Computed values

Task: estimate the RPBE on rescaled r²SCAN geometries result for the bound vacancy–nitrogen pair in Ag [No. 225] (N in 5-fold Ag coordination) (remark: not checked against measurements; a site further from the vacancy may bind it more).
Answer: binding energy of interstitial N to the vacancy (positive if they attract, without zero-point energy) 0.08 eV and binding energy of interstitial N to the vacancy (positive if they attract, with zero-point energy from r2SCAN) 0.08 eV